Relaxed structures from a DFT study of Al on La's site next to Zr on La's site in La2O3 (P-3m1)

They can include metastable forms, forms that only their symmetry keeps from distorting, and reference structures, such as a clean host or a free molecule. Many lattices were held, and may come from another functional. Learned potentials proposed many of the starting structures, and made any amorphous part.

A supercell with the defect (1 Al, 26 La, 42 O and 1 Zr atoms, charge +1), relaxed in r2SCAN:
70
Lattice="9.8381 -3.408 0 1.9676 -10.224 -6.127 -1.9676 10.224 -6.127" pbc="T T T"
La 1.977 -1.199 -10.776
La 7.851 -4.561 -10.659
La 5.877 -1.231 -10.715
La -0.021 2.37 -10.729
O 1.892 1.092 -10.194
O 9.828 -5.791 -10.042
O 3.891 -2.44 -10.035
O 7.915 -2.293 -9.965
O 3.891 2.284 -8.539
O 9.784 -8.111 -8.323
O 4.042 -4.651 -8.333
O 5.834 -1.145 -8.276
O 7.758 2.443 -8.297
O 1.985 -1.146 -8.249
O 0 2.416 -8.17
O 7.838 -4.566 -8.148
La 5.827 1.171 -7.752
La 3.939 4.524 -7.766
La 9.851 -5.801 -7.66
La 3.915 -2.402 -7.675
La 1.977 1.179 -7.742
La 7.759 -9.157 -7.576
O 5.437 -8.242 -7.568
La 5.884 -5.854 -7.555
La 2.021 -5.763 -7.623
La 7.851 -2.235 -7.618
La -0.125 4.732 -7.648
O -0.054 7.069 -6.357
O 1.973 -3.519 -6.278
O 10.029 -10.38 -6.22
O 7.91 -6.899 -6.229
O 7.682 0.133 -6.068
O 3.917 0.465 -6.099
O 5.523 3.187 -6.076
O 2.403 3.268 -6.06
O 7.491 6.536 -6.065
O 6.109 -10.627 -5.978
O 5.903 -3.241 -6.012
O 0.143 0.191 -6.034
O 3.683 -6.462 -5.921
O 3.99 6.632 -5.941
Zr 4 2.312 -4.914
La 5.812 -8.011 -4.793
La 7.853 -4.462 -4.676
La 2.002 -0.931 -4.71
La 0.106 2.272 -4.678
La 9.791 -7.863 -4.622
La 3.89 -4.505 -4.603
La 5.92 -1.095 -4.601
La 7.742 2.189 -4.566
La 2.131 5.547 -4.597
O 7.879 -9.105 -4.094
O 5.926 -5.676 -4.129
O 9.948 -5.546 -4.055
O 0.019 4.54 -4.101
O 7.983 -2.156 -3.963
O 3.846 -2.117 -3.993
O 2.305 1.384 -3.97
O 1.844 -5.577 -3.847
O 5.549 1.31 -3.842
O 3.979 4.104 -3.799
O 7.849 -4.528 -2.305
O 5.964 -1.17 -2.189
O 1.964 -0.585 -2.177
Al 2.057 1.218 -2.195
O 0.44 2.026 -2.151
O 3.924 -4.508 -2.126
La 9.926 -5.45 -1.588
La 8.017 -2.287 -1.504
La 3.878 -2.152 -1.529

A supercell with the defect (1 Al, 26 La, 42 O and 1 Zr atoms, charge +1), relaxed in PBEsol:
70
Lattice="9.8381 -3.408 0 1.9676 -10.224 -6.127 -1.9676 10.224 -6.127" pbc="T T T"
La 1.988 -1.216 -10.763
La 7.863 -4.547 -10.652
La 5.85 -1.254 -10.705
La -0.024 2.402 -10.707
O 1.881 1.083 -10.189
O 5.894 1.109 -10.227
O 9.835 -5.806 -10.04
O 3.881 -2.463 -10.015
O 7.909 -2.282 -9.96
O 3.879 2.288 -8.544
O 9.778 -8.125 -8.332
O 4.072 -4.67 -8.309
O 5.823 -1.155 -8.286
O 7.737 2.445 -8.321
O 1.986 -1.15 -8.25
O -0.004 2.442 -8.178
O 7.862 -4.555 -8.14
La 5.813 1.166 -7.756
La 3.936 4.519 -7.771
La 9.861 -5.829 -7.674
La 3.906 -2.42 -7.68
La 1.968 1.179 -7.746
La -0.136 4.765 -7.669
La 7.766 -9.161 -7.585
La 5.929 -5.862 -7.562
La 2.023 -5.756 -7.61
La 7.847 -2.219 -7.629
O 5.453 -8.239 -7.548
O -0.068 7.119 -6.43
O 7.919 -6.926 -6.262
O 1.974 -3.555 -6.333
O 10.072 -10.394 -6.238
O 7.639 0.15 -6.07
O 3.899 0.494 -6.111
O 5.514 3.164 -6.099
O 7.456 6.51 -6.099
O 6.076 -10.679 -5.964
O 5.939 -3.216 -5.985
O 0.185 0.25 -6.01
O 2.436 3.29 -6.049
O 3.649 -6.476 -5.879
O 3.988 6.591 -5.872
Zr 4.008 2.312 -4.932
La 5.796 -8.01 -4.782
La 7.842 -4.434 -4.664
La 1.998 -0.901 -4.702
La 0.114 2.281 -4.66
La 9.765 -7.851 -4.613
La 3.892 -4.51 -4.605
La 5.926 -1.105 -4.59
La 7.73 2.169 -4.557
La 2.169 5.513 -4.565
O 5.927 -5.68 -4.138
O 9.937 -5.537 -4.076
O 0.022 4.553 -4.104
O 3.839 -2.115 -4.011
O 2.306 1.399 -3.976
O 7.988 -2.145 -3.949
O 1.833 -5.543 -3.846
O 5.559 1.298 -3.838
O 4.013 4.103 -3.783
O 7.829 -4.515 -2.32
O 5.958 -1.176 -2.181
O 1.958 -0.591 -2.211
Al 2.06 1.227 -2.192
O 0.43 2.037 -2.164
O 3.927 -4.508 -2.145
La 9.916 -5.441 -1.607
La 3.852 -2.146 -1.551
La 8.03 -2.276 -1.507

A supercell with the defect (1 Al, 26 La, 42 O and 1 Zr atoms, charge +1), relaxed in RPBE:
70
Lattice="9.8381 -3.408 0 1.9676 -10.224 -6.127 -1.9676 10.224 -6.127" pbc="T T T"
La 1.978 -1.201 -10.779
La 7.855 -4.556 -10.663
La 5.869 -1.236 -10.718
La -0.022 2.374 -10.732
O 1.887 1.089 -10.201
O 9.829 -5.793 -10.049
O 3.885 -2.447 -10.033
O 7.914 -2.287 -9.97
O 3.889 2.284 -8.539
O 9.79 -8.115 -8.327
O 4.049 -4.654 -8.323
O 5.831 -1.146 -8.28
O 7.753 2.441 -8.294
O 1.984 -1.143 -8.248
O 0.001 2.419 -8.163
O 7.846 -4.558 -8.148
La 5.826 1.167 -7.754
La 3.939 4.524 -7.768
La 9.854 -5.804 -7.662
La 3.913 -2.4 -7.672
La 1.975 1.178 -7.743
La 7.772 -9.157 -7.576
La 2.022 -5.761 -7.62
La 5.9 -5.848 -7.556
La 7.85 -2.23 -7.621
La -0.123 4.735 -7.645
O 5.449 -8.236 -7.549
O -0.057 7.064 -6.361
O 1.973 -3.517 -6.28
O 10.03 -10.379 -6.226
O 7.924 -6.896 -6.237
O 7.672 0.134 -6.069
O 3.921 0.455 -6.106
O 5.535 3.192 -6.086
O 2.401 3.28 -6.063
O 7.497 6.541 -6.068
O 6.09 -10.638 -5.972
O 5.911 -3.234 -6.012
O 0.147 0.194 -6.027
O 3.669 -6.474 -5.911
O 3.987 6.625 -5.934
Zr 4.007 2.315 -4.924
La 5.807 -8.014 -4.794
La 7.856 -4.456 -4.674
La 2 -0.932 -4.706
La 0.107 2.273 -4.677
La 9.788 -7.861 -4.62
La 3.889 -4.508 -4.606
La 5.919 -1.096 -4.602
La 7.745 2.186 -4.572
La 2.138 5.543 -4.595
O 7.877 -9.107 -4.102
O 5.929 -5.678 -4.138
O 9.947 -5.547 -4.053
O 0.022 4.542 -4.112
O 7.983 -2.151 -3.96
O 3.844 -2.121 -3.997
O 2.304 1.386 -3.971
O 1.842 -5.573 -3.846
O 5.555 1.308 -3.838
O 3.992 4.106 -3.794
O 7.845 -4.526 -2.302
O 5.962 -1.174 -2.182
O 1.962 -0.597 -2.166
Al 2.057 1.219 -2.18
O 3.927 -4.51 -2.128
O 0.43 2.034 -2.139
La 9.921 -5.454 -1.581
La 8.018 -2.283 -1.5
La 3.874 -2.156 -1.529
